Simulation summary

NiCu5 (space group C2/m), (010) surface, 7.5 Å film by PBEsol (remark: doubtful) → DOS near EF (about ±0.2 eV) 0.460 states/eV per atom
IrPtPd2Si4 (space group Pm), neutral O interstitial, 32-atom cell by r2SCAN → DOS near EF (about ±0.4 eV) 0.190 states/eV per atom